Li2InAlSe4 in I-42m
functional: r2SCAN meta-GGA
hole mass (harmonic mean over directions): 1.159 m_e

RbInO2 in R-3m
functional: r²SCAN+rVV10
remark: doubtful
hole mass (harmonic mean over directions): 1.326 m_e

Mg3Cd4S5Se2 in R3m
functional: DFT (PBEsol)
hole mass (harmonic mean over directions): 0.480 m_e

Mg4SeO3 in Pm-3m
functional: TASK
hole mass (harmonic mean over directions): 0.762 m_e

BeCd2S2Se in Imm2
functional: r2SCAN meta-GGA
hole mass (harmonic mean over directions): 0.396 m_e
shear modulus (Hill average): 23.77 GPa
Young's modulus (Hill average): 63.71 GPa
Poisson's ratio (Hill average): 0.341
longitudinal speed of sound in a polycrystal: 4.591 km/s

Ba6ZrTe3Se5 in Fmm2
functional: DFT-LDA
hole mass (harmonic mean over directions): 0.530 m_e

HfZrSnS6 in Cm
functional: rVV10
hole mass (harmonic mean over directions): 0.621 m_e
shear modulus (Hill average): 20.77 GPa
Young's modulus (Hill average): 52.42 GPa
highest zone-centre vibration of the computed cell: 320.4 cm⁻¹
energy of mixing from Hf2SnS6 and Zr2SnS6 in the C2/m structure: 0.179 meV/atom
Poisson's ratio (Hill average): 0.262

CsKSb2SSe3 in P1
functional: r2SCAN meta-GGA
remark: doubtful
hole mass (harmonic mean over directions): 2.970 m_e